Computed values

A surface N atom (bonded to 2 Si, and to Hf of the adsorbate; 0.3 Å below the adsorbate-free surface's top heavy atom; one of 3 alike) beside intact adsorbed HfCl4 on bare (0001) β-Si<sub>3</sub>N<sub>4</sub> (surface coverage 0.67 nm⁻²) was studied in HSE06 ΔSCF on r2SCAN+rVV10 geometries (remark: its lab check passed, but had no case like this; the surface is metastable, as it has a lower form; partly dissociated, with a bond stretched by over 18%), where its N 1s binding energy (referenced to the vacuum level of the adsorbate-free surface, calibrated to one measured line) equals 402.40 eV and its N 1s chemical shift referenced to the substrate's own N 1s line equals -0.26 eV.
An N atom (bonded to 2 C and Si, and to Hf of the surface; one of 2 alike) of intact adsorbed SiMe2(NMe2)2 on bare (-111) surface of monoclinic HfO<sub>2</sub> (surface coverage 0.76 nm⁻²) was studied in r2SCAN ΔSCF on r2SCAN+rVV10 geometries (remark: its lab check passed, but had no case like this; at best metastable, as a reacted form is lower), where its N 1s binding energy (referenced to the vacuum level of the adsorbate-free surface, calibrated to one measured line) equals 404.53 eV.
An N atom (bonded to 2 C and Hf; accepting an H bond from O) of intact adsorbed Hf(NEtMe)4 on dried amorphous SiO2, with strained, exposed Si and 1.4 free OH per nm² (coverage 0.69 per nm²) was studied in r2SCAN ΔSCF on r2SCAN+rVV10 geometries (remark: its lab check passed, but had no case like this; one small patch, and a learned potential made the glass; the surface is metastable, as it has a lower form; at best metastable, as a reacted form is lower), where its N 1s binding energy (referenced to the vacuum level of the adsorbate-free surface, calibrated to one measured line) equals 403.48 eV.
Within HSE06 ΔSCF on r2SCAN+rVV10 geometries, a surface N atom (bonded to H and 3 Al; level with the adsorbate-free surface's top heavy atom; one of 2 alike) beside reacted H2O2 (split into O2 (on Al) and 2 × H (on N)) on clean (10-10)-oriented AlN surface (surface coverage 1.08 nm⁻²) (remark: its lab check passed, but had no case like this; other products may be lower) is found to have a N 1s binding energy (referenced to the vacuum level of the adsorbate-free surface, calibrated to one measured line) of 402.22 eV and a N 1s chemical shift referenced to the substrate's own N 1s line of 1.10 eV.